Computed values

Q: What does r2SCAN meta-GGA give for thortveitite-type Ge$_2$O$_7$Sc$_2$?
A: The ρ$_{calc}$ is 4.20 g/cm^3, the energy above the convex hull of competing phases is 11 meV atom⁻¹ and the cohesive energy (E$_{coh}$) is 6.01 eV/atom.

Q: What does r2SCAN meta-GGA give for the B19 NbPt(001) surface?
A: The surface energy is 2.11 J m-2.

Q: What does r2SCAN meta-GGA give for a neutral N vacancy in β-Si3N4 in P63/m (N-rich)?
A: The E$_f$ is 5.81 eV.

Task: estimate the an optimally tuned hybrid (PBE-based) result for sulvanite Cu3NbTe4 in P-43m.
Answer: optimally tuned α$_{SR}$ 23.4 % and spread of the Wannier function used for tuning 3.40 Å²